Simulation summary

- thermal ALD of Ni2Si on Ni-terminated δ-Ni2Si(100) (axes b < a < c) from Ni(tmeda)Cl2, then SiH2I2, doses: 10 Pa for 2 s then 100 Pa for 10 s, with 5 s purges, tmeda: tetramethylethylenediamine: a mean-field microkinetic model on r²SCAN+rVV10//rev-vdW-DF2 (worse than guessing on published processes) (remark: this model missed its lab check; growth from the precursor alone may be false; the model has no sink for the precursor's carbon, so any that stays limits growth; some by-products' volatility is assumed; the precursor may be bound too weakly, as this method favours another spin; saturation is unsure, as dense layers rebuild the surface; unlimited, CVD-like growth from an endless supply of gas, off the film's composition, with solid C favoured; the amount may depend on the film's assumed reach) net Ni deposition per ALD cycle at 400 °C 49 atoms/nm², net Si deposition per ALD cycle at 400 °C 99 atoms/nm²
- thermal ALD of NiSi2 on Si-terminated NiSi2(111) from Ni(iPr-dad)2, then Si2H6, doses: 10 Pa for 2 s then 100 Pa for 10 s, with 5 s purges, iPr-dad: 1,4-diisopropyl-1,4-diazabutadiene: a mean-field microkinetic model on r²SCAN+rVV10//rev-vdW-DF2 (worse than guessing on published processes) (remark: this model missed its lab check; growth from the precursor alone may be false; the model has no sink for the precursor's carbon, so any that stays limits growth; no growth of NiSi2, with solid SiC favoured; that may be false, as this functional puts deposition too far uphill) net Ni deposition per ALD cycle at 100 °C 0.00 atoms/nm², net Si deposition per ALD cycle at 100 °C 0.00 atoms/nm², net Ni deposition per ALD cycle at 300 °C 0.00 atoms/nm², net Si deposition per ALD cycle at 300 °C 0.00 atoms/nm²
- thermal ALD of NiSi on Ni/Si-terminated NiSi(111) from Ni(CO)4, then SiH4, doses: 10 Pa for 2 s then 100 Pa for 10 s, with 5 s purges: a mean-field microkinetic model on RPBE//rev-vdW-DF2 (worse than guessing on published processes) (remark: this model missed its lab check; growth from the precursor alone may be false; the model has no sink for the precursor's carbon, so any that stays limits growth; no growth of NiSi; that may be false, as this functional puts deposition too far uphill; not yet steady) net Ni deposition per ALD cycle at 200 °C 0.0088 atoms/nm², net Si deposition per ALD cycle at 200 °C 0.011 atoms/nm², net Ni deposition per ALD cycle at 300 °C 0.00 atoms/nm², net Si deposition per ALD cycle at 300 °C 0.044 atoms/nm²